Simulation summary

1. LaHSe in P63/mmc: DFT (r2SCAN) r2SCAN electronic dielectric constant 7.26